DFT results

## LiCu$_{3}$O$_{2}$ (space group Ibam)
DFT-r2SCAN results
volume: 10.9 Å³ per atom

## Sr$_{2}$FeRuO$_{6}$ (space group P4/mbm)
DFT-r2SCAN results
remark: the magnetic order is undecided
magnetic moment: 0.70 μB per atom